First-principles data

Within r²SCAN, from the optical spectrum, cubic BiLa4Te3 (space group Pm-3m) is found to have a plasma frequency of the Drude term of 4.12 eV.
monoclinic sodium disilicate (space group P2_1) was studied in HSE06, on the structure from r²SCAN, where its optical dielectric constant ε∞ calculated with HSE06 equals 2.25.
monoclinic Ag2CsGaRb2S4 (space group P2_1/c) was studied in DFT-HSE06, where its calculated VBM–CBM gap equals 3.2 eV.
monoclinic AuCuGe2Te6Tl2 (space group C2/c) was studied in DFT-r2SCAN, where its E_f equals -0.2 eV per atom.
monoclinic CdSb2Zn (space group P2_1/c) was studied in phonons at Γ and the response to a field (r²SCAN), where its static dielectric constant used in AMSET equals 29.3 and its effective polar optical phonon energy ħω_po equals 12 meV.
triclinic CsF8OP (space group P-1) was studied in DFT-HSE06, where its calculated VBM–CBM gap equals 6.4 eV.
Within strained cells' stresses (r²SCAN+rVV10), rhombohedral AsP3Pb4 (space group R-3) is found to have a P-wave modulus M as provided to AMSET of 31 GPa.
Within r²SCAN+rVV10, monoclinic BaF6Te (space group Cm) is found to have a net spin moment of 0.0 Bohr magnetons per atom.
Within DFT-r2SCAN, monoclinic Ca2Mo2O12Rb3V (space group Cc) is found to have a volume of 17 A^3/atom.
tetragonal BiLa3O4TeTh (space group P4mm) (temperature: 300) was studied in DFT-r2SCAN, where its κL,c(300 K) from DFT (r2SCAN) + phonon BTE equals 2.43 W/(m K).
Within Boltzmann equation in PET-MAD, on a structure that the potential relaxed and DFT didn't, tetragonal Be2GeS4 (space group I-42m) (temperature: 300, grain: 20) is found to have a Tr(κL)/3 at 300 K (BTE, ML interatomic potential) of 26.17 W/(m K), a lattice contribution to the thermal conductivity at 300 K, maximum over all directions (Boltzmann transport, machine-learnt potential) of 31.08 W/(m K), a phonon thermal conductivity κph in the direction where it is lowest, from the Boltzmann equation with an ML potential at 300 K of 23.71 W/(m K), an anisotropy factor κ_lat(max)/κ_lat(min) at T = 300 K from the BTE with MLIP force constants of 1.31, an isotopically pure mean κL at 300 K (MLIP, BTE) of 28.35 W/(m K) and a mean ratio of phonon linewidth to phonon frequency at 300 K from the Boltzmann equation with MLIP force constants of 0.60 %.
Within DD-r²SCANH with spin-orbit coupling, rhombohedral AsGaSeSi (space group R3m) is found to have a calculated VBM–CBM gap of 1.4 eV.
Within HSE06 with spin-orbit coupling, HgAlAsTe (space group Pmm2) is found to have a HSE06 lowest direct band gap minus fundamental band gap, both including spin–orbit coupling of 0.00 eV.
rhombohedral Hg3O12SrTi4 (space group R-3) was studied in DFT-r2SCAN, where its net spin moment equals 0.0 Bohr magnetons per atom.
Within DFT-r2SCAN, the tetragonal AlN3Nb2Ti3(110) surface (space group P4/mmm) is found to have a work function of 3.3 eV.
cubic indium phosphide (space group F-43m) (temperature: 300, grain: 20) was studied in r²SCAN+rVV10, where its κL,c(300 K) from DFT (r2SCAN) + phonon BTE equals 70.12 W/(m K). Measurements on it find a thermal conductivity of 67 W/(m K) (zincblende, 300 K, n-type, 7e15 to 2e17 cm-3, macrocrystalline).
FeTi2TaO8 (space group Cmmm) was studied in r²SCAN+U, where its volume equals 11 A^3/atom.
orthorhombic BaLu2S4 (space group Pnma) was studied in DFT-r2SCAN, where its E_f equals -2.4 eV per atom.
Within DFT-r2SCAN, trigonal Nd3O14PbSn3Ta (space group P3_121) is found to have a volume of 14 A^3/atom.
Within DFT-r2SCAN, tetragonal AlIrO3SbSr2 (space group P4/nmm) is found to have a net spin moment of 0.0 Bohr magnetons per atom.
Within DFT-r2SCAN, Ga4OSe4 (space group P2/m) is found to have a bulk modulus of 19 GPa.
tetragonal barium carbide was studied in r²SCAN+rVV10, where its E_f equals -0.1 eV per atom. In the lab, it shows a formation enthalpy of -74.9 kJ/mol (298.15 K).
orthorhombic Ba2NiO3 (space group Immm) was studied in r²SCAN+U, where its calculated Eg (direct) equals 1.75 eV.
Within DFT-HSE06, orthorhombic Ba3OSn (space group Imma) is found to have a calculated VBM–CBM gap of 0.0 eV.
Within r²SCAN+rVV10, orthorhombic HgZn2 (space group Cmcm) is found to have an E_f of 0.1 eV per atom.
Within Boltzmann equation in the hybrid HSE06, trigonal AsInO6Si (space group P312) (temperature: 300) is found to have an average lattice thermal conductivity at 300 K from the Boltzmann transport equation (HSE06) of 20.16 W/(m K), a κL along the lowest-κ direction at 300 K (HSE06, BTE) of 16.16 W/(m K), a lattice thermal conductivity anisotropy ratio κ_max/κ_min at 300 K (BTE, HSE06) of 1.37, a phonon ⟨Γ/ω⟩ at 300 K (HSE06, BTE) of 0.73 % and a coherence fraction κC/κL at 300 K (HSE06, BTE) of 1.00 %.
the orthorhombic Ca5RhSm2(151) surface (space group Cmcm) was studied in DFT-PBEsol, where its work function equals 2.9 eV.
rhombohedral CoO3Pt (space group R-3) (element: O, hole: whole) was studied in r²SCAN, with a whole hole, where its O K-edge energy at the first inflection point (full core hole) equals 530.5 eV, its position of the lowest-energy peak in the oxygen K-edge X-ray absorption spectrum calculated with a full 1s core hole equals 531.0 eV, its absorption cross-section at the first O K-edge peak with a full core hole equals 1.844 Mb and its position of the oxygen K-edge absorption maximum in the full core-hole (FCH) approximation equals 531.0 eV.
the trigonal S4Ti3(0001) surface (space group P-3m1) was studied in r²SCAN+rVV10, where its surface energy per unit area equals 0.2 J/m2.
Within r²SCAN, with independent particles, orthorhombic BiLiMg (space group Cmmm) (gap: own, wavelength: 365, period: 100, width: 30, height: 150) is found to have a Re(ñ) of the film at 365 nm of 2.79 and an imaginary part of the film's refractive index at 365 nm of 2.25.
PdPtS2 (space group I4122) was studied in DFT-HSE06, where its E_f equals -0.6 eV per atom.
Pb2Dy2O7 (space group Fd-3m) was studied in DFT-r2SCAN (remark: 4f moments left out), where its net spin moment equals 0.0 Bohr magnetons per atom.